Computed values

compound, symmetry, measured, functional, result
ZrCr₂, Cmcm, "ZrCr2 (phase not stated): density 6.8 g/cm³; ZrCr2 (C15, Fd-3m): bulk modulus 162 GPa", r2SCAN, G 47.1 GPa; tensile modulus 118 GPa; Poisson ratio 0.26; mass per unit volume 6.50 g/cm³; incompressibility K 81.0 GPa; elastic anisotropy index Aᵁ 0.25
KBi₃O₄Br₂, Amm2, -, HSE06, calculated E_g (direct) 3.68 eV; calculated band-gap energy (incl. SOC) 2.83 eV; calculated minimum direct band gap with spin-orbit coupling 3.29 eV
Ba2Ag4Sn3Bi, P-4m2, -, r2SCAN, density of states at the Fermi level with spin-orbit coupling 0.46 per eV per atom
CaNiZn, Pnma, -, r2SCAN, L* value 84; CIELAB a* 1; yellowness (b*) 5; C* 5
Zn₂(AsO₄)(OH), P1̄, -, r2SCAN, second-order elastic constant C44 32.8 GPa; second-order elastic constant C55 32.6 GPa; second-order elastic constant C66 39.1 GPa; second-order elastic constant C14 0.2 GPa; second-order elastic constant C15 17.6 GPa; second-order elastic constant C16 5.5 GPa
Rb₂AgPdF₆, Fm3̄m, -, r2SCAN, average palladium spin moment with its induced spin polarisation included 0.99 μ_B
MnRhAs2, Pmn21, -, r2SCAN, mean atomic volume 16.2 A^3/atom
K₄PdPtAs₂, C2/m, -, r2SCAN+rVV10, density of states at the Fermi level with spin-orbit coupling 0.30 per eV per atom
C₈H₁₇N₅O₅Zn, C2, -, HSE06, calculated E_g (direct) 6.09 eV; calculated band-gap energy (incl. SOC) 6.06 eV
GdP5, P21/m, -, r2SCAN, electric field gradient V_zz at Gd 10.9 ×10²¹ V/m²; η_Q(Gd) 0.34; Gd NQCC (absolute value) 334 MHz; position of the highest-frequency peak in the gadolinium NQR spectrum 170 MHz
Rb2NaUBr6, P21/c, -, r2SCAN+U, occupation n_4p per Rb atom 6.0; occupied Rb 4p band centre relative to the VBM -11.37 eV; occupation n_6d per U atom 1.7; occupation n_5f per U atom 3.2; occupied U 5f band centre relative to the VBM -0.10 eV; occupation n_4p per Br atom 5.5
Zr6Pt16Al7, Fm-3m, -, r2SCAN, calculated band-gap energy 0.00 eV
Mg₃Au, P6₃/mmc, -, r2SCAN, E_f -0.41 eV/atom
Cu₃Ir₃S₈, R3̄m, -, r2SCAN, first-neighbor distance r(Cu–S) 2.28 Å; first-neighbor distance r(Ir–S) 2.36 Å
Rb₃KU₂Se₆, C2/m, -, r2SCAN+rVV10, electric field gradient V_zz at K 1.90 ×10²¹ V/m²; η_Q(K) 0.75; K NQCC (absolute value) 2.76 MHz; position of the highest-frequency peak in the potassium NQR spectrum 1.51 MHz
Y3Au7Ga4, C2/m, -, r2SCAN, real dielectric function ε_1(633 nm) -5.8; imaginary part of the dielectric function at 633 nm 20